Calculated properties

r2SCAN+rVV10 gives Sr-site-substituted SrTiO3 in the perovskite structure (4 Ca per 8 f.u.) (disorder represented by one quasirandom cell (P1), (111) film with both in-plane strains at -2%) (remark: not checked against measurements) an O character of the VBM of 0.96 and a Ti character of the CBM of 0.94.
HSE06 predicts that the F dopant at the O site of amorphous Ga-Zn-O with cation ratio Ga:Zn = 5:1 (mean over sites, E_F = E_CBM, vs. ½F2 and ½O2) (remark: a learned potential made the glass; not checked against measurements) has a defect formation energy E^f[X^q] for q = +1 of 0.12 eV and a defect formation energy E^f[X^q] for q = -1 of 0.27 eV.
r2SCAN predicts that zinc blende ZnO with Ge on 2.08% of the cation sites and compensating vacancies on 2.08% of the cation sites (stress-free, one quasi-random Zn46GeO48 cell) (remark: not checked against measurements) has an energy relative to the wurtzite-type (B4) structure of 20.3 meV per formula unit.
r2SCAN+rVV10 predicts that Y-V co-doped m-HfO2 (P21/c), 6.25 cat% Y and 6.25 cat% V (fully relaxed Hf28Y2V2O64 supercell, one special quasi-random structure) (remark: not checked against measurements) has a one third of the trace of the optical dielectric tensor of 4.79.
rev-vdW-DF2 predicts that NH2 on the (0001) surface of ruthenium precovered with 2.9 PF3 species per nm² (cell cross-section 1.02 nm^2) has a Bader charge on the adsorbate (net) of -0.29 e, a Δφ on adsorption of -0.27 eV and a highest-frequency harmonic mode of the adsorbate of 3404 cm-1.
HSE06 predicts that an Al vacancy close to the Si3N4/Al0.25Ga0.75N interface for the two polar orientations of Al0.25Ga0.75N (5.8 Å deep in Al0.25Ga0.75N, measured from interface 1 (metal-polar (0001) face of Al0.25Ga0.75N against Si3N4), 4 N neighbours) (remark: one site in one model; not converged with the cell's size; this method missed its lab check) has an E_T,vert(-2→-3) − E_V(Al0.25Ga0.75N) of 2.91 eV, a lattice relaxation energy following the vertical -2 → -3 transition of 0.76 eV, an E_T,vert(-3→-2) − E_V(Al0.25Ga0.75N) of 1.57 eV, a lattice relaxation energy following the vertical -3 → -2 transition of 0.59 eV and a mass-weighted structural difference between the equilibrium geometries in charge states -2 and -3 of 1.7 amu^½ Å.
RPBE on r2SCAN geometries gives Au migration by the interstitial mechanism in Mo3Si (Pm-3n) (remark: not checked against measurements) a migration energy for three-dimensional diffusion of 1.40 eV and a formation energy of the highest transition state for Au migration, referenced to bulk Au of 8.29 eV.
RPBE predicts that an N dangling bond (backed by three Si) near the interface of Si3N4 on Si(111) (5.2 Å into the amorphous Si3N4 from interface 1, total charge 0, reaction: N-H + H′2 → N-H′ + HH′) (remark: one path at one site in one model; not checked against measurements) has an E_a (forward) of 1.45 eV, a back-reaction barrier, E_b,rev of 1.46 eV and an energy change of the reaction (products minus reactants) of 0.00 eV.
r2SCAN+rVV10//rev-vdW-DF2 predicts that MoO2I(ads) → MoOI(ads) + O(ads) on Si-terminated Mo5Si3(110) (remark: this method puts whole depositions too far uphill) has a ΔE_rxn (species adsorbed separately) of -0.48 eV.
rev-vdW-DF2 predicts that the reaction Ru(tmm)(CO)* → Ru(CO)* + tmm* on Al/Ru-terminated RuAl(110) (tmm: trimethylenemethane) (remark: this method puts whole depositions too far uphill) has a ΔE_rxn (species adsorbed separately) of 0.67 eV.
PBE0-D3(BJ)/SMD//B3LYP-D4 gives scission of the Si–P linkage in SiF3–PH2 (cluster representing Si:P) by the HF2⁻ anion in water (associative attack at 1 molar etchant, with 3 more water molecules included explicitly) (remark: this method missed its lab check) a free energy of the pre-reaction complex with respect to the isolated reactants at 25 °C of 34.5 kJ/mol, a Gibbs free energy of the first intermediate (adduct) relative to the separated reactants at 25 °C of -13.8 kJ/mol, a Gibbs energy change from the separated reactants to transition state 2 (formation of the Si–F bond accompanied by hydrogen transfer) at 25 °C of 12.7 kJ/mol, a ΔG(IM2) relative to isolated reactants (adduct, T = 25 °C) of -5.4 kJ/mol, a Gibbs free energy of TS3 (2 H transfers) relative to the separated reactants at 25 °C of -2.6 kJ/mol and a relative Gibbs energy of intermediate 3 (adduct, 25 °C, separated reactants = 0) of -80.5 kJ/mol.
HSE06 on r2SCAN geometries gives an O atom (bonded to 2 In, 1 Ga and 1 Zn; 3.53 Å from the defect) at interstitial H (charge +1; as a hydroxyl; nearest metals Ga at 2.4 Å, In at 2.6 Å, Ga at 2.7 Å, Ga at 2.7 Å and In at 3.2 Å) in amorphous In-Ga-Zn-O (In:Ga:Zn = 3:2:1) (remark: such values missed their lab check; a learned potential made the glass) a C_Q(¹⁷O) of 3.25 MHz.
r2SCAN+rVV10//rev-vdW-DF2 gives SiHN(C(CH3)(NCH(CH3)2))(CH(CH3)2)* → iPr-amd* + SiH* on the Co/Si-terminated CoSi2(110) surface (iPr-amd: N,N'-diisopropylacetamidinate) (remark: the same calculation in rev-vdW-DF2 missed its lab check; the barrier may be too low, as DFT didn't follow the whole path) a transition-state energy relative to the adsorbed reactant of 0.54 eV.
PBE0-D3(BJ)//ωB97X-D3(BJ) gives the protolytic elimination of HCl from SiHCl(NH2)2 + NH3 to form SiH(NH2)3 in the gas phase a 298 K reaction enthalpy of 46.9 kJ/mol.
HSE06 ΔSCF on r2SCAN+rVV10 geometries predicts that an O atom (bonded to H and C, and to Ga of the surface) of intact adsorbed MeOH on pristine In0.5Ga0.5As (110) facet (at a coverage of 0.69/nm²) (remark: its lab check passed, but had no case like this; the alloy is an ordered stand-in) has an O 1s BE (vs. E_vac of the adsorbate-free surface, one-point calibration to experiment) of 538.35 eV.
transition-state theory with Eckart tunneling on ωB97M-V//ωB97X-D3(BJ) gives the gas-phase ligand exchange TaH2Br3 + AlH3 → TaH3Br2 + AlH2Br (remark: not checked against measurements; in ωB97M-V at 300 °C it's limited by collisions, so only an upper bound; overstated, as the saddle lies below the reactants; the pair may be trapped as a complex) a log10 of the high-pressure-limit rate constant (cm³ molecule⁻¹ s⁻¹) at 100 °C of -9.4, a log10 of the high-pressure-limit rate constant (cm³ molecule⁻¹ s⁻¹) at 200 °C of -9.3, a log10 of the high-pressure-limit rate constant (cm³ molecule⁻¹ s⁻¹) at 300 °C of -9.3 and a log10 of the high-pressure-limit rate constant (cm³ molecule⁻¹ s⁻¹) at 400 °C of -9.3.
r2SCAN gives an O atom (bonded to 4 In; 2.80 Å from the defect) at an O vacancy (charge 0; the missing O was bonded to 2 In and 1 Zn; nearest metals In at 1.2 Å, In at 2.1 Å, Zn at 2.2 Å, Zn at 3.1 Å and In at 3.4 Å) in a-InZnO (In:Zn = 5:1) (remark: such values missed their lab check; a learned potential made the glass) a C_Q(¹⁷O) of 2.21 MHz and an asymmetry parameter of the nuclear quadrupole interaction of 0.84.
r2SCAN on r2SCAN+rVV10 geometries gives a surface Zr atom (bonded to 6 O, and to O of the adsorbate; 1.6 Å below the adsorbate-free surface's top heavy atom) beside intact adsorbed MeCHO on hydroxylated monoclinic ZrO2(-111) surface (4.5 bridging OH/nm²) (at a coverage of 0.75/nm²) (remark: a bond of the surface opens) a Zr Bader charge (ground state) of 2.66 e and a QTAIM charge of Zr in the presence of the core hole, including the hole's charge of 2.70 e.
harmonic transition-state theory on r2SCAN+rVV10//rev-vdW-DF2 gives the reaction MoCp(CO)2(NO)* → Mo(CO)2(NO)* + (Cp)* on Mo(321) precovered with 10.8 H per nm² (cell cross-section 1.67 nm^2) (remark: the same calculation in rev-vdW-DF2 missed its lab check on clean surfaces' barriers; the barrier may be far too high, as the path may not begin at the reactant's lowest pose; only an estimate, as no saddle converged; may be too fast, as any rise to the separated fragments isn't counted) a log10 of the probability of reaction per impinging gas molecule at 300 °C, provided the layer does not block it of 0.0.
HSE06 on r2SCAN geometries gives an O atom (bonded to 1 Ga and 3 Zn; 2.55 Å from the defect) at an O vacancy with one H 2.6 Å away (charge -1; as H on metal; the missing O was bonded to 1 Ga and 2 Zn; the metals nearest to the vacant site are Zn at 1.4 Å, Zn at 1.5 Å, Zn at 1.8 Å, Ga at 2.5 Å and Zn at 2.9 Å) in a-GaZnO (Ga:Zn = 1:5) (remark: such values missed their lab check; a learned potential made the glass; it may ionize in a larger cell; metals trap two of the electrons, and in HSE06 such forms are almost never as stable as charge +1) a C_Q(¹⁷O) of -3.16 MHz.
r2SCAN predicts that Sn-doped Si3Ge (P-4m2, 1.04% of Si sites substituted, 3.8×10²⁰ cm⁻³) (ordered alloy host, neutral dopants in a periodic supercell, site with 2 Si and 2 Ge neighbors, lattice fixed at undoped r2SCAN values, C_2v site, without spin-orbit coupling) (remark: not checked against measurements; another form is close in energy, and other methods may prefer it) has a number of free charge carriers in the host bands per impurity atom of 0.00.
RPBE predicts that Ta_Al at the Σ3 (111)[1-10] STGB in CsCl-type IrAl (1 solute atom per 0.62 nm²) (remark: not checked against measurements; the fracture surfaces are metastable) has a free-surface minus interface segregation energy per solute atom (Rice-Wang, negative = embrittling), with the most stable site on either fracture surface of 0.36 eV.
HSE06 on r2SCAN+rVV10 geometries gives vacancy-compensated La-doped HfO2 (monoclinic, P21/c) with 6.25% La on cation sites and 1.56% vacancies on O sites (+3% biaxial strain relative to the polar phase's (111) plane, lowest-energy orientation for this phase, one Hf30La2O63 SQS cell) (remark: not checked against measurements) an energy relative to the polar o-phase (Pca2_1) film of -28.7 meV per formula unit.
RPBE//r2SCAN+rVV10 predicts that the removal of one surface atom as CH4(g) on diamond(111), with one H on each top C atom, after adsorbing 13.7 H per nm² (0.88 nm^2 surface supercell) (remark: not checked against measurements; a rebuilt layer, which a real surface needn't reach; an upper bound) has a ΔE_rem (minimum over sites found, any ligands supplied by the surface) of 3.03 eV.
r2SCAN gives F at an interstitial site (F_i) in Aurivillius-phase SrBi2Ta2O9 (Cmc21, orthorhombic) (remark: the spin is unsure; a lower state may be missing; the guest may have taken a host atom's site) an unpaired-electron count n_unp at a net charge of +4 of 1, an unpaired-electron count n_unp at a net charge of +3 of 0.0, an unpaired-electron count n_unp at a net charge of +1 of 0.0 and a F site-projected magnetic moment inside the PAW augmentation sphere, defect charge +4 of 0.00 μ_B.
r2SCAN predicts that a substitutional Sn impurity at the Hf site complexed with H at an interstitial site (Sn_Hf–H_i) in monoclinic HfO2 (spin state with total moment 0 μB for defect charge -1 and 1 μB for defect charge -2, metastable form of the defect at charge -1) (remark: one charge is never the lowest (negative U); the pair isn't bound at some charges; the host also self-traps holes; such energies were too low in their lab check) has a vertical PL energy, valence band hole captured by the defect at q = -2 of 2.89 eV.
HSE06 ΔSCF on r2SCAN geometries gives O on N's site next to Y on Al's site in wurtzite AlN (P63mc) (charge +1, atom: N with 3 Al at 1.87 to 1.88 Å and 1 Y at 2.19 Å, 2.2 Å from the defect) (remark: such values missed their lab check) a N 1s BE shift vs. pristine crystal of 0.08 eV.
r2SCAN+rVV10 predicts that the etch step CF3I(g) → CF3 (on 1 O and 1 Ti) + I (on 1 Ti), with the surface's Ti-O parted (CF3I breaking its C-I bond) on anatase TiO2(001) without adsorbates (1.28 nm^2 surface supercell) (remark: not checked against measurements; the surface is metastable, as it has a lower form) has an activation energy from the adsorbed state of 1.78 eV, a transition state energy with respect to the separated reactants of 0.91 eV and a transition-state energy relative to the final state, E_TS − E_FS of 3.62 eV.
rev-vdW-DF2 gives the band of the symmetric C-H stretch of CH3 bonded to Zn (one mode per cell) at the reacting site after the step Zn(CH3)2(g) + H* → ZnCH3* + CH4(g) (at a surface P atom; with one H on each dimer) on H-covered (2×2)-In0.5Ga0.5P(001) (supercell cross-section 1.3 nm²) (remark: not checked against measurements; the product may have lower forms) an IR intensity per cell with the field normal to the surface of 8.2 km/mol.
DD-r2SCAN + one-dimensional multiphonon theory with HSE06 coupling predicts that Ca on Ga's site in beta-Ga2O3 (C2/m) (on the Ga site with 6 O neighbours at a mean 2.00 Å, net spin 2 μB at charge +1 and 1 μB at charge 0, in a metastable form at charge 0) (remark: the carrier changes its orbital on the way; the host also self-traps holes; from an extrapolated curve; near or past the s-wave limit, so it only shows fast capture; such values missed their lab check badly, and real capture can be far faster) has a direct multiphonon hole capture cross-section at 300 K, charge state 0 of 1.9e-14 cm².
r2SCAN gives Zn_Al at the Σ3 (112)[1-10] STGB in CsCl-type RhAl (1 solute atom per 0.87 nm²) (remark: not checked against measurements) a free-surface minus interface segregation energy per solute atom (Rice-Wang, negative = embrittling), with the most stable site on either fracture surface of -0.02 eV, an areal change in separation energy caused by the solute, for the most favorable site on either fracture surface of 0.00 J/m² and a free surface segregation energy E_seg (bulk RhAl substitutional reference, solute in its lowest-energy site on either fracture surface, exothermic negative) of -0.03 eV.
r2SCAN+rVV10 gives the etch step (*O)3Si(OCH3) + HF(g) + HF(g) → (*O)2SiF(OCH3) + *OH + HF(g) (HF breaking the Si-O back bond, with a second HF as the proton's relay) on α-cristobalite SiO2(101) with 4.9 OCH3 per nm² (1.63 nm² cell) a new Si-F bond length in the product of 1.60 Å and a new O-H bond length in the product of 0.96 Å.